| formula | symmetry | case | functional | result |
|---|---|---|---|---|
| In2Sb2Se3Te3 | Imm2, #44 | -1% uniaxial strain along [001] | r²SCAN | longest Te bond length in the first coordination shell 3.302 Å; mean transverse normal strain 0.316 % |
| IrPtNi2Si4 | Pm | - | PBEsol | atomic volume 13.3 Å³ per atom |